## cubic NiAg$_7$Au$_4$In$_4$ in P$\bar{4}$3m
r²SCAN results
remark: doubtful
RI at 589 nm: 1.777
RI at 193 nm: 1.138

## tetragonal Mg$_3$ZnSe$_4$ in I$\bar{4}$2m
HSE results
theoretical E$_g$: 3.28 eV

## tetragonal Ca$_2$Pd$_4$SnGe$_3$ in P$\bar{4}$m2, As at the Ge position (4-fold site), 1 of 12 replaced
MACE-MPA-0 (machine-learned potential) results
substitution energy E$_{sub}$: -0.08 eV

## HfPt2Ni in P4/mmm, Fe substituting for Hf, 1 in 8
GGA-PBEsol results
DOS near E$_F$ (about ±0.4 eV): 0.406 states/eV per atom
near-E$_F$ spin polarization: -29.88 %
total spin magnetic moment of the cell: 4.79 μ_B
largest on-site spin moment: 3.408 μ_B